DFT results

Calculations on Ba3In3Ga (space group C2/m) with DFT (r2SCAN) yield a principal EFG component Vzz at the Ga site of 2.87 ×10²¹ V/m², a η of the EFG at Ga of 0.72, a magnitude of e²qQ/h at the Ga site of 11.8 MHz and a highest nuclear quadrupole resonance frequency of gallium of 6.41 MHz. With DFT (r2SCAN), we obtain for Mg₂CoRuAs₂ (space group No. 72) a principal EFG component Vzz at the As site of -8.09 ×10²¹ V/m², a η of the EFG at As of 0.11, a magnitude of e²qQ/h at the As site of 60.8 MHz and a highest nuclear quadrupole resonance frequency of arsenic of 30.5 MHz. With DFT (r2SCAN), we obtain for YMnInS3 (space group Cmcm) a principal EFG component Vzz at the In site of 1.79 ×10²¹ V/m², a η of the EFG at In of 0.56, a magnitude of e²qQ/h at the In site of 33.4 MHz and a highest nuclear quadrupole resonance frequency of indium of 5.42 MHz. Calculations on Sr₃In₂(PO₄)₄ (space group No. 14) with DFT (r2SCAN) yield a principal EFG component Vzz at the In site of -2.90 ×10²¹ V/m², a η of the EFG at In of 0.50, a magnitude of e²qQ/h at the In site of 54.2 MHz and a highest nuclear quadrupole resonance frequency of indium of 8.84 MHz. Calculations on RbTlFeCl₅ (space group No. 15) with r2SCAN+U+rVV10 yield a principal EFG component Vzz at the Fe site of 2.89 ×10²¹ V/m² and a η of the EFG at Fe of 0.64. With DFT (r2SCAN), we obtain for CaLaY₂Ru (space group No. 123) a principal EFG component Vzz at the Ca site of -0.17 ×10²¹ V/m², a η of the EFG at Ca of 0.00, a magnitude of e²qQ/h at the Ca site of 0.166 MHz, a highest nuclear quadrupole resonance frequency of calcium of 0.036 MHz, a principal EFG component Vzz at the La site of 1.68 ×10²¹ V/m² and a η of the EFG at La of 0.00. Calculations on Rb₂HgSnBr₆ (space group No. 148) with r2SCAN+rVV10 yield a principal EFG component Vzz at the Rb site of 1.91 ×10²¹ V/m², a η of the EFG at Rb of 0.00, a magnitude of e²qQ/h at the Rb site of 6.17 MHz, a highest nuclear quadrupole resonance frequency of rubidium of 3.09 MHz, a principal EFG component Vzz at the Sn site of 1.43 ×10²¹ V/m² and a η of the EFG at Sn of 0.00. Calculations on Nb₅Ge₂Sb (space group No. 140) with DFT (r2SCAN) yield a principal EFG component Vzz at the Ge site of 6.98 ×10²¹ V/m², a η of the EFG at Ge of 0.39, a magnitude of e²qQ/h at the Ge site of 33.1 MHz, a highest nuclear quadrupole resonance frequency of germanium of 5.44 MHz, a principal EFG component Vzz at the Sb site of 8.07 ×10²¹ V/m² and a η of the EFG at Sb of 0.00. Calculations on In6Ga5Sn (space group C2/m) with DFT (r2SCAN) yield a principal EFG component Vzz at the Sn site of -11.3 ×10²¹ V/m² and a η of the EFG at Sn of 0.51. With DFT (r2SCAN), we obtain for LaZnGe (space group No. 109) a principal EFG component Vzz at the La site of -1.20 ×10²¹ V/m², a η of the EFG at La of 0.10, a magnitude of e²qQ/h at the La site of 6.00 MHz, a highest nuclear quadrupole resonance frequency of lanthanum of 1.28 MHz, a principal EFG component Vzz at the Zn site of 2.65 ×10²¹ V/m² and a η of the EFG at Zn of 0.26. Calculations on Zr₆CoAs₂ (space group No. 189) with DFT (r2SCAN) yield a principal EFG component Vzz at the Co site of 8.82 ×10²¹ V/m², a η of the EFG at Co of 0.00, a magnitude of e²qQ/h at the Co site of 89.6 MHz, a highest nuclear quadrupole resonance frequency of cobalt of 19.2 MHz, a principal EFG component Vzz at the As site of -1.35 ×10²¹ V/m² and a η of the EFG at As of 0.00. With DFT (r2SCAN), we obtain for K7LiSi8 (space group Pa-3) a principal EFG component Vzz at the Li site of -0.195 ×10²¹ V/m², a η of the EFG at Li of 0.00, a magnitude of e²qQ/h at the Li site of 0.188 MHz and a highest nuclear quadrupole resonance frequency of lithium of 0.094 MHz. Calculations on Mn₆Co₅Ni (space group No. 71) with DFT (r2SCAN) yield a principal EFG component Vzz at the Ni site of 0.45 ×10²¹ V/m², a η of the EFG at Ni of 0.47, a magnitude of e²qQ/h at the Ni site of 1.76 MHz and a highest nuclear quadrupole resonance frequency of nickel of 0.912 MHz. With DFT (r2SCAN), we obtain for Sr₂NbO₄ (space group No. 139) a principal EFG component Vzz at the Sr site of -5.92 ×10²¹ V/m², a η of the EFG at Sr of 0.00, a magnitude of e²qQ/h at the Sr site of 43.7 MHz, a highest nuclear quadrupole resonance frequency of strontium of 7.28 MHz, a principal EFG component Vzz at the Nb site of 3.89 ×10²¹ V/m² and a η of the EFG at Nb of 0.00. Calculations on Y₂Pt₂Al₃ (space group No. 12) with DFT (r2SCAN) yield a principal EFG component Vzz at the Y site of -7.40 ×10²¹ V/m² and a η of the EFG at Y of 0.40. Calculations on Sr₂Au₃Bi (space group No. 69) with DFT (r2SCAN) yield a principal EFG component Vzz at the Bi site of -41.1 ×10²¹ V/m², a η of the EFG at Bi of 0.01, a magnitude of e²qQ/h at the Bi site of 419 MHz and a highest nuclear quadrupole resonance frequency of bismuth of 69.8 MHz.